Computed values

slab model of the orthorhombic Pca21 Hf0.5Zr0.5O2 (011) surface (free-standing, 8 cation layers), polar axis along c, alternating Hf/Zr layers, 1 F⁻ added to the positive face and 1 F substituted for O on the negative face per 1×2 cell (75 Å²)
functional: r2SCAN on r2SCAN+rVV10 geometries
remark: not checked against measurements; includes the effect of the field from its faces' net charge
excess energy per surface area (mean of both faces, relative to the crystal and free HF and H2O at 0 K): 1.289 J/m²
energy relative to the bulk monoclinic (P21/c) phase and free HF and H2O at 0 K: 431.5 meV per cation